Calculated properties

Crystal & Case & Theory & Remark & Result \\
\hline
Cl-covered Ge(001)-2×1 & reaction GeCl2(g) + Cl* → GeCl3* (insertion in a surface bond) at a surface Ge atom, surface supercell of 2.56 nm² & r2SCAN+rVV10 & not checked against measurements & activation energy from the adsorbed state 0.46 eV; E_TS relative to separated reactants 0.12 eV; activation energy for the back reaction 1.01 eV; maximum uphill energy along the reaction pathway, from any state to any later one 0.46 eV \\
hydroxylated (101) surface of α-cristobalite SiO2, 4.9 OH nm⁻², all single silanols & reaction O-VCl3* + H2O + H2O → O-VCl2(OH)* + HCl + H2O (co-reactant's ligand exchange; following O-H* + VCl4 → O-VCl3* + HCl; the grafted V is bonded to one O and one OH of the surface), surface supercell of 1.63 nm² & HSE06-D3(BJ)//r2SCAN+rVV10 with a CCSD(T) cluster correction & r2SCAN+rVV10 missed its lab check on barriers & activation energy from the adsorbed state 1.04 eV; E_TS relative to separated reactants -0.48 eV; reverse barrier height with respect to the products in their adsorbed state 0.09 eV; effective energy barrier including the desorption step (largest climb from any state to any later state) 1.51 eV \\